{"compound": "Ca2BiTaO6", "space_group": "Cmc21, no. 36", "system": "300 K", "method": "r2SCAN", "lattice thermal conductivity along the a axis within a single 100 nm grain [W/mK]": 1.0, "b-axis lattice thermal conductivity of a single 100 nm grain [W/mK]": 0.80, "κL ∥ c (within one 100 nm grain) [W/mK]": 1.3}
{"compound": "CdSnGeAsP", "space_group": "P1", "system": "at 300 K", "method": "r2SCAN", "lattice thermal conductivity along the a axis within a single 100 nm grain [W/mK]": 2.2, "b-axis lattice thermal conductivity of a single 100 nm grain [W/mK]": 2.0, "κL ∥ c (within one 100 nm grain) [W/mK]": 1.4}